{"formula": "Nb₄B₂SnS", "sg": "P6̄m2, hexagonal", "case": "(112̄0) surface, slab thickness = 4.9 Å", "xc": "GGA-PBEsol", "WF [eV]": 4.02}
{"formula": "hcp Al", "sg": "P63/mmc", "case": "(10-11) surface, 6.5 Å film", "xc": "BLYP", "WF [eV]": 3.49, "measured": "Al (Fm-3m): work function = 4.41 eV"}
{"formula": "Zr4NbGa3", "sg": "I4/mcm", "case": "(101) surface, 4.7 Å film", "xc": "GGA-PBEsol", "WF [eV]": 3.66}
{"formula": "RuS", "sg": "P4/nmm, tetragonal", "case": "sheet, thickness of 4 layers", "xc": "r2SCAN+D3(BJ)", "WF [eV]": 4.80}